First-principles data

crystal, functional, Si-H distance in the transition state (breaking bond) [Å], magnitude of the transition state's imaginary frequency (rigid slab) [cm-1], net Bader charge on the adsorbate in the transition state [e], zero-point correction to the forward barrier [eV]
SiH2CH3* dissociation into SiHCH3* and H* on the Si-terminated C49-TiSi2(021) surface (a < c < b), rev-vdW-DF2, 1.83, 286, -0.44, -0.09